Simulation summary

Co (P63/mmc), in tension along [0001], other stresses relaxed
functional: PBEsol
remark: not checked against measurements; approximate; only a few wavevectors were tested
ideal strength (true stress, limited by phonon instability): 30.0 GPa
tensile engineering strain at first instability: 10.4 %